Computed values

* silver zinc indium sulfide (Ag2ZnIn2S5) (No. 8): r2SCAN+rVV10 volume 23.1 Å3/atom
* ZrGe4O10 (No. 2): DFT-r2SCAN volume 10.0 Å3/atom
* Ni3RhAl4 (P4/mmm): DFT-r2SCAN volume 12.1 Å3/atom
* barium zinc antimonide (BaZnSb2) (No. 62): DFT-r2SCAN volume 30.7 Å3/atom